First-principles data

- bare Ru(0001) slab, C atom (bonded to H, O and C, and to 2 Ru of the surface) of intact adsorbed MeCHO, θ = 0.99 nm⁻²: RPBE ΔSCF on r²SCAN+rVV10 geometries (remark: at best metastable, as a reacted form is lower) C 1s binding energy (referenced to the Fermi level, calibrated to one measured line) 285.61 eV
- bare Si(100), with buckled dimers (p(2×2)), C atom (bonded to 3 H and O) of intact adsorbed SiMe3(OMe), coverage 0.85 per nm²: HSE06 ΔSCF on r²SCAN+rVV10 geometries (remark: its lab check passed, but had no case like this; at best metastable, as a reacted form is lower; less sure, as electrons probably drifted into a level that the hole pulls down) C 1s core-electron binding energy (CEBE) from the adsorbate-free substrate's vacuum level on a scale anchored to one measured line 292.06 eV
- hydroxylated (1̄11) surface of monoclinic HfO₂ with 2.3 terminal and 2.3 bridging OH groups per nm², C atom (bonded to 3 H and C) of intact adsorbed acetic acid, θ = 0.76 nm⁻²: PBEsol ΔSCF on r²SCAN+rVV10 geometries (remark: its lab check passed, but had no case like this; at best metastable, as a reacted form is lower) C 1s core-electron binding energy (CEBE) from the adsorbate-free substrate's vacuum level on a scale anchored to one measured line 290.70 eV
- amorphous SiO2 with 4.1 OH per nm², C atom (in a molecule with no bond to the surface; bonded to 3 H and S) of intact adsorbed MeSO3H, coverage 0.69 per nm²: HSE06 ΔSCF on r²SCAN+rVV10 geometries (remark: its lab check passed, but had no case like this; one small patch, and a learned potential made the glass; the surface is metastable, as it has a lower form) C 1s core-electron binding energy (CEBE) from the adsorbate-free substrate's vacuum level on a scale anchored to one measured line 291.00 eV
- bare Mo(110) slab, C atom (bonded to 3 H and Pt, and to Mo of the surface) of intact adsorbed Pt(MeCp)Me3, θ = 0.89 nm⁻²: PBEsol ΔSCF on r²SCAN+rVV10 geometries (remark: its lab check passed, but had no case like this; partly dissociated, with a bond stretched by over 18%) C 1s binding energy (referenced to the Fermi level, calibrated to one measured line) 283.80 eV
- bare α-Al2O3(0001), C atom (in CH3; bonded to 3 H, and to Al of the surface) of reacted AlHMe2 (split into CH3Al (on O), H (on Al) and CH3 (on Al)), coverage 0.73 per nm²: HSE06 ΔSCF on r²SCAN+rVV10 geometries (remark: its lab check passed, but had no case like this; other products may be lower) C 1s core-electron binding energy (CEBE) from the adsorbate-free substrate's vacuum level on a scale anchored to one measured line 287.66 eV
- bare β-Si₃N₄ (0001) surface, C atom (in C2H5; bonded to 2 H and C, and to Si of the surface) of reacted ZnEt2 (split into C2H5Zn (on N and Si) and C2H5 (on Si)), θ = 0.67 nm⁻²: r²SCAN ΔSCF on r²SCAN+rVV10 geometries (remark: its lab check passed, but had no case like this; the surface is metastable, as it has a lower form; other products may be lower) C 1s core-electron binding energy (CEBE) from the adsorbate-free substrate's vacuum level on a scale anchored to one measured line 288.99 eV
- InGaZnO₄ (amorphous, bare surface), C atom (bonded to 2 H and 2 C; one of 2 alike) of intact adsorbed Ru(EtCp)2, θ = 0.86 nm⁻²: PBEsol ΔSCF on r²SCAN+rVV10 geometries (remark: its lab check passed, but had no case like this; one small patch, and a learned potential made the glass; a bond of the surface opens) C 1s core-electron binding energy (CEBE) from the adsorbate-free substrate's vacuum level on a scale anchored to one measured line 291.56 eV
- bare W(110), C atom (in C8H10O2Ru; bonded to 3 C and Ru; one of 2 alike) of the adsorbed product of the step Ru(dmbd)(CO)3 → Ru(dmbd)(CO)2* + CO* (dmbd = 2,3-dimethylbutadiene), coverage 0.88 per nm²: r²SCAN ΔSCF on r²SCAN+rVV10 geometries (remark: its lab check passed, but had no case like this; the product may have lower forms; a charge-transfer final state, so the main line may lie higher) C 1s binding energy (referenced to the Fermi level, calibrated to one measured line) 284.36 eV
- bare C54-TiSi2(001), C atom (in CO; bonded to O, and to Ti of the surface) of reacted CoCp(CO)2 (split into C5H5Co (on Si and Ti), CO (on Ti) and CO (on Si and Ti)), coverage 0.64 per nm²: r²SCAN ΔSCF on r²SCAN+rVV10 geometries (remark: its lab check passed, but had no case like this; the thin slab distorts; the surface is metastable, as it has a lower form; other products may be lower) C 1s binding energy (referenced to the Fermi level, calibrated to one measured line) 285.37 eV